## amorphous HfO2 with 6.7 OH per nm², recoil ejection of OH from the surface, kick along the outward normal to the group OH as a whole, which has 1 O-Hf bond to the surface and whose O lies 0.54 Å below the highest atom, 1.19 nm² cell at 0 K
r²SCAN results
remark: a learned potential made the glass
length of its O-Hf bond to the surface (before the kick): 2.02 Å
O-H bond length within the group (before the kick): 0.96 Å
total Bader charge of the group (before the kick): -0.69 e
Bader charge of the kicked O (before the kick): -1.30 e
mean Bader charge of the Hf bonded to it (before the kick): 2.65 e

## a-InGaZnO4 obtained at a quenching rate of 3 K ps⁻¹, O atom (neighbours Ga at 1.85 Å (which has 4 O), Ga at 1.96 Å (4 O), In at 2.17 Å (6 O); 2.79 Å from the defect) at an O vacancy (charge +1; the missing O was bonded to 1 Ga and 2 Zn; nearest metals Ga at 1.5 Å, Zn at 2.0 Å, Zn at 2.0 Å, Ga at 2.9 Å and Ga at 3.0 Å)
r²SCAN results
remark: a learned potential made the glass; this form is never the stable one in HSE06
net s spin on the atom (in its PAW sphere): 0.004 electrons
net p spin on the atom (in its PAW sphere): 0.049 electrons

## P solute at the fcc Rh Σ5 (001) twist boundary, interstitial, 1.38 solute atoms per nm²
r²SCAN + Landauer transport results
remark: this method missed its lab check on pure metals' clean boundaries; the solute changed the boundary's structure; the functionals differ widely on the added resistance; may not be converged
specific resistance added to the clean boundary's: 0.022 fΩ m²
specific resistance: 0.420 fΩ m²
mean electron reflection probability: 50.0 %
Landauer conductance per area: 1.190 ×10¹⁵ S/m²

## layer of F adatoms on the Mo/N-terminated β-Mo2N(001) surface, 1.08 nm² cell
rev-vdW-DF2 results
remark: not checked against measurements; lies above a mixture of thinner and denser layers in rev-vdW-DF2
mean formation energy per adsorbate (7.4 per nm², against F2(g)): -3.97 eV

## single gas-phase pair of neutral Mn and Te atoms, lowest electronic state found, relative to the separate atoms
scalar-relativistic ωB97M-V results
remark: not checked against measurements
interaction energy (0.7 Å apart): 639.6 eV
interaction energy (0.8 Å apart): 399.0 eV
interaction energy (0.9 Å apart): 258.3 eV
interaction energy (1 Å apart): 168.6 eV
interaction energy (1.1 Å apart): 109.3 eV
interaction energy (1.2 Å apart): 71.43 eV

## single gas-phase pair of neutral C and Sn atoms, lowest electronic state found, head-on collision, by centre-of-mass energy
scalar-relativistic ωB97M-V results
remark: not checked against measurements
distance of closest approach (at 1000 eV): 0.4254 Å
distance of closest approach (at 3000 eV): 0.2712 Å

## w-Ga0.75Sc0.25N:B with B at 12.5% of cation sites, stress-free, one quasi-random Ga30Sc12B6N48 cell, single domain
HSE06 results
remark: the same calculation in r2SCAN+rVV10 missed its lab check
piezoelectric constant d33: 12.6 pm/V
piezoelectric constant d31: -4.7 pm/V
piezoelectric constant d15: -2.0 pm/V
piezoelectric constant d33,f of a clamped film (along c): 8.15 pm/V

## wurtzite GaN, Nb_Ga, net spin 0 μB at charge +2 and 1 μB at charge +1
HSE06 results
remark: such values missed their lab check
relaxation energy (charge +2, from the geometry of charge +1): 0.67 eV
Huang Rhys factor (charge +2, from the geometry of charge +1): 12
effective phonon energy (charge +2, along the +2/+1 configuration coordinate): 49 meV
relaxation energy (charge +1, from the geometry of charge +2): 0.64 eV
Huang Rhys factor (charge +1, from the geometry of charge +2): 12
effective phonon energy (charge +1, along the +2/+1 configuration coordinate): 46 meV